Simulation summary

With r2SCAN+rVV10, we obtain for the reaction C2H5O* → C2H5* + O* at a full inhibitor layer of ethanol (bound by EtOH → C2H5O* + ½ H2; 5.9 per nm²) on clean Mo(110) surface (1.54 nm² cell) (remark: the reference surface relaxed to a lower form; the top and products are at different molecules of the layer) a partial charge of the reacting Mo atom at the transition state from Bader analysis of 0.27 e, a partial charge of the reacting C atom at the transition state from Bader analysis of 0.07 e and a partial charge of the reacting O atom at the transition state from Bader analysis of -1.07 e.
Calculations on H2O adsorbed on a full inhibitor layer of butylphosphonic acid (bound by BuPO3H2 + OH* → PC4H10O3* + H2O; 3.4 per nm²) on amorphous MoO3 with 4.1 OH per nm² (a model of molybdenum's native oxide) (1.46 nm² cell) with transition-state theory on rev-vdW-DF2//r2SCAN+rVV10 (remark: r2SCAN+rVV10 missed its lab check on layers' densities and losses; one patch of a glass that a learned potential made) yield an activation energy of non-dissociative desorption at 250 °C (Arrhenius) of 0.31 eV, a 150 °C rate constant for desorption as the intact molecule, as log10(k/s⁻¹) of 11.7, a 250 °C rate constant for desorption as the intact molecule, as log10(k/s⁻¹) of 12.4 and a 350 °C rate constant for desorption as the intact molecule, as log10(k/s⁻¹) of 12.9.
Calculations on MoF6 adsorbed on hydroxylated rutile SnO2(110), with 4.7 terminal OH and 4.7 bridging OH per nm² (1.29 nm² cell) with transition-state theory on optB88-vdW//r2SCAN+rVV10 (remark: not checked against measurements; includes a surface proton's move; sensitive to the slab's thickness) yield an activation energy of non-dissociative desorption at 250 °C (Arrhenius) of 0.96 eV, a 150 °C rate constant for desorption as the intact molecule, as log10(k/s⁻¹) of 6.0, a 250 °C rate constant for desorption as the intact molecule, as log10(k/s⁻¹) of 8.2, a 350 °C rate constant for desorption as the intact molecule, as log10(k/s⁻¹) of 9.7 and a 450 °C rate constant for desorption as the intact molecule, as log10(k/s⁻¹) of 10.7.
With optB88-vdW//r2SCAN+rVV10, we obtain for the reaction [C2H5O]* + MoCl5 → Cl* + [C2H5O]MoCl4* at a full inhibitor layer of ethanol (bound by EtOH → C2H5O* + ½ H2; 5.4 per nm²), less one molecule per cell, on clean Co(0001) surface (1.47 nm² cell) (remark: not checked against measurements; from a constrained structure, not a true saddle; its electronic state is in doubt; the reference layer relaxed to a lower form) an energy of the transition state with respect to the separated reactants of -1.87 eV and a ΔE‡ (from the adsorbed state) of 1.22 eV.
Calculations on the reaction Mo(NMe2)4 → Mo(NMe2)3* + NMe2* (Mo(NMe2)4 = tetrakis(dimethylamido)molybdenum) on OH-terminated amorphous HfO2 (6.7 OH nm⁻²) (1.19 nm² cell) with HSE06-D3(BJ)//r2SCAN+rVV10 (remark: not checked against measurements; one patch of a glass that a learned potential made; other bonds change too) yield an annealed-surface reaction energy, separated reactants to adsorbed products of -0.21 eV.
Calculations on the reaction [C6H6N]* + HfI4 → I* + [C6H6N]HfI3* at a full inhibitor layer of aniline (bound by aniline → C6H6N* + ½ H2; 2.7 per nm²) on clean W(110) surface (1.48 nm² cell) with rev-vdW-DF2//r2SCAN+rVV10 (remark: not checked against measurements; the top may be a constrained point on the way into the layer) yield an energy of the transition state with respect to the separated reactants of -0.68 eV.
With r2SCAN+rVV10, we obtain for the reaction C3H7O* + H2 → iPrOH + H* at a full inhibitor layer of isopropanol (bound by iPrOH → C3H7O* + ½ H2; 5.0 per nm²) on clean TiN(100) (1.78 nm² cell) (remark: the reference surface relaxed to a lower form) a dTS(H–O) of the bond formed in the reaction of 1.21 angstrom, a H-H distance at the transition state, for a bond that the reaction breaks of 1.03 angstrom, a dTS(O–Ti) of the bond cleaved in the reaction of 2.05 angstrom, a lower limit on the imaginary-mode wavenumber at the TS of 822 1/cm and a ΔE_ZPE of the transition state with respect to the isolated reactants of 0.11 eV.
With transition-state theory on ωB97M-V//r2SCAN+rVV10, we obtain for the reaction O-H* + Ru(EtCp)2 → O-Ru(EtCp)* + EtCpH (Ru(EtCp)2 = bis(ethylcyclopentadienyl)ruthenium) at a full inhibitor layer of butanoic acid (bound by nPrCOOH + OH* → C4H7O2* + H2O; 3.4 per nm²), less one molecule per cell, on OH-terminated amorphous SiO2 (4.1 OH nm⁻²) (1.45 nm² cell, gas at 10 Pa) (remark: not checked against measurements; one patch of a glass that a learned potential made; the separated products may be too high; the slab has a lower form; with estimated vibrations) a log10 of the desorption rate constant of the gaseous product in s⁻¹ at 250 °C of 10.3.
Calculations on the reaction HfCp(NMe2)3 → C11H22HfN3* + H* (by C-H scission; HfCp(NMe2)3 = (cyclopentadienyl)tris(dimethylamido)hafnium) at a full inhibitor layer of butyltrihydroxysilane (bound by Si(nBu)(OH)3 → SiC4H11O3* + ½ H2; 5.1 per nm²), less one molecule per cell, on clean Ru(0001) surface (1.57 nm² cell) with r2SCAN+rVV10 (remark: not checked against measurements; a higher saddle may lie on the way; an unconfirmed saddle; the reference layer relaxed to a lower form) yield an energy of the transition state with respect to the separated reactants of 1.86 eV, a ΔE‡ (from the adsorbed state) of 2.59 eV and a transition-state energy difference between the inhibited and uninhibited surfaces (inhibited − uninhibited, each at its best site) of 4.91 eV.
With optB88-vdW//r2SCAN+rVV10, we obtain for the reaction Ru(cymene)(chd·H)* + H2 → RuH(cymene)* + chd·H2 on Si(100)-(2×1), with one H on each dimer atom, carrying the product of Si-H* + Ru(cymene)(chd) → Si-Ru(cymene)(chd·H)* (1.18 nm² cell) (remark: not checked against measurements; a lower path may exist; the precursor's own reaction is doubtful; the saddle may be that of another motion) a ΔE‡ (from the adsorbed state) of 0.94 eV and an energy of the transition state with respect to the separated reactants of 0.83 eV.
Calculations on the reaction RuO4 → RuO3* + O* at a full inhibitor layer of 1-octanethiol (bound by OctSH → C8H17S* + ½ H2; 6.1 per nm²), less one molecule per cell, on bare Cu(111) (1.48 nm² cell, gas at 10 Pa) with transition-state theory on rev-vdW-DF2//r2SCAN+rVV10 (remark: not checked against measurements; an unconfirmed saddle; its electronic state is in doubt; with estimated vibrations) yield an Ea(from adsorbed state, 250 °C) in the Arrhenius rate law of 0.76 eV, a log k (base 10, k in s⁻¹) for the surface reaction from the adsorbed state at 250 °C of 5.9, a log10 of the backward rate constant (s⁻¹) at 250 °C of 11.8 and a log₁₀ of the forward reaction rate per surface site (s⁻¹) at 250 °C, back reaction ignored of 4.2.
Calculations on the reaction MoO2Cl2 → MoOCl2(H)* + O* (in which the surface's Si-Ge bond parts, with what it took from the surface in brackets) at a full inhibitor layer of (dimethylamino)trimethylsilane (bound by SiMe3(NMe2) + H* → SiC3H9* + C2H7N; 3.3 per nm²), less one molecule per cell, on Si-OH/Ge-H-terminated Si0.5Ge0.5(100), every dimer having OH on its Si and H on its Ge, on alternate sides of the row (1.22 nm² cell, gas at 10 Pa) with transition-state theory on HSE06-D3(BJ)//r2SCAN+rVV10 (remark: not checked against measurements; a structure isn't fully relaxed; from a constrained structure, not a true saddle; one random arrangement of the alloy; with estimated vibrations) yield a log k (base 10, k in s⁻¹) for the surface reaction from the adsorbed state at 400 °C of 3.7.
With r2SCAN+rVV10, we obtain for tetrakis(dimethylamido)hafnium adsorbed on a full inhibitor layer of bis(dimethylamino)dimethylsilane (bound by SiMe2(NMe2)2 + H* → SiC4H12N* + C2H7N; 2.8 per nm²), less one molecule per cell, on wurtzite CoO(0001) with 5.7 bridging OH per nm² (a model of cobalt's native oxide) (1.40 nm² cell) (remark: not checked against measurements) an energy change on adsorption of the intact molecule (negative if bound) of -0.82 eV.
Calculations on the reaction O-[C4H11Si]* + MoO2Cl2 → O-MoOCl2(O[C4H11Si])* at a full inhibitor layer of butylsilane (bound by SiH3(nBu) + H* → SiC4H11* + H2; 2.7 per nm²), less one molecule per cell, on OH-terminated amorphous Al2O3 (7.2 OH nm⁻²) (1.11 nm² cell, gas at 10 Pa) with transition-state theory on optB88-vdW//r2SCAN+rVV10 (remark: not checked against measurements; an unconfirmed saddle; one patch of a glass that a learned potential made; the slab has a lower form; the top may be a constrained point on the way into the layer; with estimated vibrations) yield a log k (base 10, k in s⁻¹) for the surface reaction from the adsorbed state at 400 °C of 7.8.
Calculations on the initial uptake of bis(2,4-dimethylpentadienyl)ruthenium with no inhibitor on pristine Ru(0001) compared to a-Al2O3 with a surface OH density of 7.2 per nm² (precursor at 10 Pa) with transition-state theory on optB88-vdW//r2SCAN+rVV10 (no better than guessing on published processes) (remark: r2SCAN+rVV10 missed its lab check on sticking probabilities; first steps on ideal surfaces, not a film's selectivity; one patch of a glass that a learned potential made; the slab has a lower form; this approach missed its lab check on selectivity; uptake on Al2O3 may be too low; uptake on Ru(0001) may be too high) yield a log10 uptake rate on Ru(0001) minus log10 uptake rate on Al2O3 at 250 °C of 5.8 and a log10 uptake rate on Ru(0001) minus log10 uptake rate on Al2O3 at 350 °C of 5.8.
With transition-state theory on r2SCAN+rVV10, we obtain for methoxo(methyl)bis(methylcyclopentadienyl)hafnium adsorbed on amorphous Si2N2O with 1.7 NH2, 3.4 OH and 3.4 NH per nm² (1.18 nm² cell) (remark: not checked against measurements; one patch of a glass that a learned potential made; the slab has a lower form) an activation energy of non-dissociative desorption at 250 °C (Arrhenius) of 1.02 eV, a log₁₀ of the Arrhenius prefactor for desorption of the intact molecule, in s⁻¹, at 250 °C of 18.8, a 150 °C rate constant for desorption as the intact molecule, as log10(k/s⁻¹) of 6.6, a 250 °C rate constant for desorption as the intact molecule, as log10(k/s⁻¹) of 9.0, a 350 °C rate constant for desorption as the intact molecule, as log10(k/s⁻¹) of 10.6 and a 450 °C rate constant for desorption as the intact molecule, as log10(k/s⁻¹) of 11.7.